| crystal | symmetry | case | theory | remark | result |
|---|---|---|---|---|---|
| gas-phase reaction NHF2 → NF2 + H | - | - | a collision-limit estimate on ωB97M(2)//PBE0-D3(BJ) | not checked against measurements | log10 of an upper bound on the high-pressure rate constant in s⁻¹ (200 °C) -17.3; log10 of an upper bound on the high-pressure rate constant in s⁻¹ (300 °C) -11.4; log10 of an upper bound on the high-pressure rate constant in s⁻¹ (400 °C) -7.2 |
| RuCl(CO)₃(ads) → Ru(CO)₃(ads) + Cl(ads) on Al-terminated RuAl(100) | - | - | harmonic transition-state theory on RPBE//rev-vdW-DF2 | - | log10 of the forward rate constant in s⁻¹ (200 °C) 13.0; log10 of the forward rate constant in s⁻¹ (300 °C) 13.1; log10 of the forward rate constant in s⁻¹ (400 °C) 13.1; log10 of the backward rate constant in s⁻¹ (300 °C, per site at unit coverages) -4.2 |
| bixbyite dysprosium(III) oxide | - | Ti-for-Dy substitution (Ti_Dy), site 8a, first shell 6 × O at 2.28 Å on average, μ_i = μ_i(elemental) | rev-vdW-DF2 with HSE06 band edges | the guest's 4f shell is frozen; not checked against measurements | formation energy with Fermi level in mid gap 0.70 eV; most stable charge with Fermi level in mid gap 1 e |
| dissociative attachment process e + IrCl₂Br₂ → Cl⁻ + IrClBr₂ in the gas phase | - | - | PBE0-D3(BJ)//ωB97X-D3(BJ) | not checked against measurements; a ground state's spin is unsure | thermochemical threshold energy at 0 K -1.23 eV |
| AlH₂Cl* ⟶ AlHCl* + H* at the Al-terminated (110) facet of γ-phase TiAl | - | - | harmonic transition-state theory on optB88-vdW//rev-vdW-DF2 | the same calculation in rev-vdW-DF2 missed its lab check on barriers | log10 of the backward rate constant in s⁻¹ (300 °C, per site at unit coverages) 9.1; log10 of the reaction probability per collision from the gas (300 °C) 0.0 |
| initially bare bixbyite Y2O3(111), after replacing 4.6 O per nm² by 2 Cl each | - | 1.94 nm² cell | r2SCAN+rVV10 | a rebuilt layer, which a real surface needn't reach | number of broken back bonds in the cell 6 |
| cleavage of the SBr–O bond in gas-phase SOBr | - | - | ωB97M-V//ωB97X-D3(BJ) | not checked against measurements | bond dissociation energy at 0 K 4.64 eV |
| isolated TiO₂(101) slab of 4 cation layers cleaved from bulk anatase (I41/amd) | - | 2×1 cell, with 2 × (O replaced by 2 F) on each face per 39 Å² cell | one-shot HSE06 on r2SCAN+rVV10 orbitals and geometries | not checked against measurements | surface energy (mean of both faces, relative to the crystal and free HF and H2O at 0 K) -0.54 J/m²; energy change from the bare film (per O replaced by 2 F, taking up HF and giving off H2O, negative if favorable) -1.343 eV; change in ionisation energy from the bare film (from the bulk band edge, mean of both faces) 1.80 eV |
| rutile TiO₂ supercell (8 formula units) with 1 Hf substituting for Ti | - | (110) film clamped to the lattice of SnO2, space group P1, the ideal rutile cell's axes a ≤ b, single domain at 0 K and fixed strain | DFT (PBEsol) | the same calculation in r2SCAN+rVV10 missed its lab check; functionals give different space groups; for one orientation of the dopants; seems to include a switch that may be irreversible; the cell is polar, so this may be a frozen ferroelectric's response; r2SCAN+rVV10 missed a lab check of how strain shifts anatase's soft mode; undoped rutile TiO2 comes out much too soft | polarization induced by 1 MV/cm (normal to the film, in the softer sense) 9.58 μC/cm²; energy density stored at 1 MV/cm (normal to the film, in the softer sense) 2.80 J/cm³ |
| methylated amorphous SiO2 (a model of SiOCH), with 2.8 Si-CH3 and 1.4 OH per nm², carrying the product of O-H* + Ru(EtCp)(dmpd) → O-Ru(EtCp)* + Hdmpd | - | H2 adsorbed, 1.45 nm² cell | HSE06-D3(BJ)//r2SCAN+rVV10 | not checked against measurements; one patch of a glass that a learned potential made; the precursor's own reaction is doubtful; the slab may have a lower form | molecular adsorption energy (negative if bound) -0.53 eV |
| a-Al₂O₃ surface, F surface density 7.2 nm⁻² | - | top Al atom (originally bonded to 2 O and 2 F) carrying 2 I (the surface has 2 F fewer), A = 1.11 nm² per surface cell | r2SCAN+rVV10 | a state may be metastable; one patch of a glass that a learned potential made; the surface is metastable, as it has a lower form | Bader charge of the Al atom 2.43 e; total Bader charge of the ligands -1.47 e; outward displacement of the Al atom 0.55 Å; length of the Al atom's shortest bond to the surface 1.79 Å; number of the Al atom's remaining bonds to the surface 2 |
| bare Ru(0001) surface | - | C atom (in CH3; bonded to 3 H, and to 3 Ru of the surface; one of 2 alike) of reacted InMe3 (split into CH3In (on Ru) and 2 × CH3 (on Ru)), at a coverage of 0.99/nm² | r2SCAN ΔSCF on r2SCAN+rVV10 geometries | not checked against measurements; other products may be lower | core-level C 1s binding-energy shift (relative to C bonded to 3 H and In in gaseous InMe3, after adding the adsorbate-free surface's work function) -0.14 eV; initial-state part of the C 1s shift (relative to C bonded to 3 H and In in gaseous InMe3, after adding the adsorbate-free surface's work function) 2.68 eV; final-state (screening) part of the C 1s shift (relative to C bonded to 3 H and In in gaseous InMe3, after adding the adsorbate-free surface's work function) -2.82 eV |
| zinc-blende indium(III) phosphide | - | B-for-In substitution (B_In), defect charge 0, local symmetry Td | PBEsol at r2SCAN's lattice | - | mean distance from B to 4 P neighbours (for the defect's B, 64-site cell, one k-point) 2.092 Å |
| bare Rh(111) surface | - | O atom (bonded to H and O, and to Rh of the surface) of intact adsorbed H2O2, at a coverage of 1.01/nm² | RPBE ΔSCF on r2SCAN+rVV10 geometries | at best metastable, as a reacted form is lower | core-level O 1s binding energy (from the Fermi level, calibrated to one measured line) 532.99 eV |
| copper (Cu) | Fm3̄m, #225 | P interstitial (Pᵢ), at 1 bar P2, assuming no compound formation | r2SCAN+rVV10 on rescaled r2SCAN geometries | not checked against measurements | log10 of the solubility in P atoms per host atom (100 °C) -23.4; log10 of the solubility in P atoms per host atom (400 °C) -14.6; log10 of the solubility in P atoms per host atom (800 °C) -10.5 |
| gaseous HfH2F2 | - | name: difluorodihydridohafnium | binary-encounter-Bethe (BEB) theory on Hartree-Fock orbitals with an ωB97M-V threshold | not checked against measurements; Hartree-Fock's electronic state may differ from DFT's | total electron-impact ionization cross section at 12 eV 0.0711 Å²; total electron-impact ionization cross section at 15 eV 0.657 Å²; total electron-impact ionization cross section at 20 eV 1.81 Å²; total electron-impact ionization cross section at 30 eV 3.85 Å²; total electron-impact ionization cross section at 50 eV 5.55 Å²; total electron-impact ionization cross section at 70 eV 6.16 Å² |
| pristine W(110) | - | reaction [C2H5O]* + Mo(CO)6 → [C2H5O]Mo(CO)5* + CO at a full inhibitor layer of ethanol (bound by EtOH → C2H5O* + ½ H2; 6.7 per nm²), less one molecule per cell,, 1.48 nm² periodic slab, gas held at 10 Pa | transition-state theory on optB88-vdW//r2SCAN+rVV10 | not checked against measurements; from a constrained structure, not a true saddle; the reference layer relaxed to a lower form; with estimated vibrations | log10 of the rate constant of the reaction from the adsorbed state in s⁻¹ (250 °C) -29.0 |
| amorphous WO₃ with 4.1 × 10¹⁴ OH/cm² (model of W native oxide) | - | reaction MoF6 → MoF5* + F*, 1.46 nm² periodic slab, gas held at 10 Pa | transition-state theory on r2SCAN+rVV10 | this method missed its lab check on sticking probabilities; from a constrained structure, not a true saddle; one patch of a glass that a learned potential made; the product can fall back, so it assumes a further step that takes 1 s; with estimated vibrations | log10 of the net rate per site in s⁻¹, ignoring competing reactions (150 °C) -1.0; log10 of the net rate per site in s⁻¹, ignoring competing reactions (250 °C) -3.3; log10 of the net rate per site in s⁻¹, ignoring competing reactions (350 °C) -4.8; log10 of the net rate per site in s⁻¹, ignoring competing reactions (450 °C) -5.9 |
| Si(111), with one H on each top Si atom | - | etch step (*Si)3SiBr + Br(g) → (*Si)2SiBr2 + *Si• (Br• breaking the Si-Si back bond), 1.15 nm² cell | r2SCAN+rVV10 | this method missed its lab check on barriers; a barrierless path may exist; its electronic state is in doubt; semilocal DFT tends to lower or remove radicals' barriers; the etchant has already bound at the start; the saddle may be that of another motion; without the halogen atom's spin-orbit coupling | transition-state energy (relative to the separated reactants) -0.35 eV |
| reaction [Fe(NO₃)₂(H₂O)₄]⁺ + NO₃⁻ ⇌ [Fe(NO₃)₃(H₂O)₂] + 2 H₂O in aqueous solution | - | ligand, in any protonation state: nitrate | LC-ωPBE-D3(BJ)/SMD//B3LYP-D4 with no outer waters | the same calculation in ωB97M-V/SMD missed its lab check; the method's mean absolute error on like measurements is 8.8 log units | log10 of the binding constant at 25 °C 5.2 |
| Ir(111) slab with a p(2×2) array of O adatoms in threefold fcc positions (¼ monolayer) | - | Si atom (bonded to N and 3 C) of intact adsorbed SiMe3(NMe2), at a coverage of 0.98/nm² | r2SCAN ΔSCF on r2SCAN+rVV10 geometries | its lab check passed, but had no case like this; at best metastable, as a reacted form is lower; the hole is probably overscreened in this small cell | core-level Si 2p3/2 binding energy (from the Fermi level, calibrated to one measured line) 100.40 eV |
| amorphous InGaZnO_x (In/Ga/Zn molar ratio 5/1/6) | - | O atom (bonded to 2 In and 1 Zn; to 2 In and 2 Zn without the defect; 2.74 Å from the defect) at an O vacancy (charge +2; the missing O was bonded to 2 In and 1 Zn; nearest metals Zn at 2.1 Å, In at 2.4 Å, In at 2.4 Å, Zn at 3.0 Å and In at 3.3 Å) | DFT (r2SCAN) | such values missed their lab check; a learned potential made the glass; includes a lasting rearrangement of the glass | quadrupole coupling C_Q of ¹⁷O 4.74 MHz; field-gradient asymmetry η 0.54 |
| a regular Hf-O bond near the interface of amorphous HfO2 on amorphous In2O3 | - | 2.0 Å into the amorphous HfO2 from interface 1, total charge 0, reaction: Hf-O + H2 → Hf-H + H-O | hybrid DFT (HSE06) | one path at one site in one model; may include a change elsewhere in the stack; not checked against measurements | forward barrier 0.86 eV; reverse barrier 0.57 eV; reaction energy (final less initial state) 0.29 eV |
| the reaction CH3NHCHC* → CH2NHCHC* + H* on Ni(111) | - | - | harmonic transition-state theory on rev-vdW-DF2 | this method missed its lab check on barriers | log10 of the forward rate constant in s⁻¹ (200 °C) 6.9; log10 of the forward rate constant in s⁻¹ (300 °C) 8.0; log10 of the forward rate constant in s⁻¹ (400 °C) 8.9; log10 of the backward rate constant in s⁻¹ (300 °C, per site at unit coverages) 8.0 |
| a-InGaZnO₄ (cooling rate 3 K/ps) | - | O atom (bonded to 2 In and 1 Zn at 1.93 to 2.10 Å), pristine structure from quench run 3 | DFT (r2SCAN) | such values missed their lab check; a learned potential made the glass | quadrupole coupling C_Q of ¹⁷O 4.28 MHz; field-gradient asymmetry η 0.87 |
| gaseous CoS2⁻ | - | quintet, anion of: cobalt disulfide | ωB97X-D3(BJ) | a ground state's spin is unsure | harmonic wavenumber (mode 1 of 4 in ascending order) 63 cm-1; harmonic wavenumber (mode 2 of 4 in ascending order) 63 cm-1; harmonic wavenumber (mode 3 of 4 in ascending order) 422 cm-1; harmonic wavenumber (mode 4 of 4 in ascending order) 568 cm-1 |
| amorphous AlF3 | - | reaction Al(NMe2)* + F* + HNMe2(g) → Al(NMe2)2* + HF(g) at a top Al atom (originally bonded to 5 F), 1.39 nm² cell | HSE06-D3(BJ)//r2SCAN+rVV10 | not checked against measurements; one site of one small amorphous model | reaction energy of the ligand's uptake 0.60 eV |
| Σ5 (201) twin boundary in B20 CoSi | - | - | DFT (PBEsol) | not checked against measurements | work of separation 3.90 J/m² |
| C substituting for one Ni atom at a depth of 4.2 Å in Al/Ni-terminated NiAl(110) | - | C shifts off the site during geometry optimization | BEEF-vdW on rescaled rev-vdW-DF2 geometries | the same calculation in rev-vdW-DF2 missed its lab check on pure metals | substitution energy (C taken from gaseous CH4 minus 2 H2, Ni returned to ferromagnetic solid Ni) 4.75 eV |
| amorphous Ga2O3 | - | Ga atom (bonded to 5 O; 3.44 Å from the defect) at interstitial H (charge -1; as H on metal; nearest metals Ga at 1.5 Å, Ga at 2.9 Å, Ga at 2.9 Å, Ga at 3.0 Å and Ga at 3.0 Å) | LAK on r2SCAN geometries | such values missed their lab check; a learned potential made the glass; usually not the lowest form at this charge; includes a lasting rearrangement of the glass | quadrupole coupling C_Q of ⁷¹Ga -24.1 MHz |
| bare 4H-SiC(112̄0) with adsorbed TiCl₄ | - | not dissociated, surface concentration 0.93E14 cm-2 | r2SCAN+rVV10 | - | deformation energy of the surface 0.79 eV; deformation energy of the adsorbate 2.42 eV; interaction energy of the deformed adsorbate and surface -6.24 eV; nonlocal dispersion term of the adsorption energy -0.56 eV; zero-point energy change on adsorption 0.03 eV; highest harmonic wavenumber of the adsorbate 486 cm-1 |
| O-site N in amorphous In-Zn mixed oxide ([In]:[Zn] = 1:3) | - | O site with initial bond lengths O–Zn 1.97, 1.99, 2.06 Å and O–In 2.22 Å, Fermi level at the CBM, chemical potentials from ½N₂ and ½O₂ | HSE06 (relaxed in HSE06) | a learned potential made the glass; not checked against measurements, and a related check on crystals missed; one site in one model | formation energy (charge +1) 5.38 eV; formation energy (charge 0) 4.72 eV; formation energy (charge -1) 3.85 eV |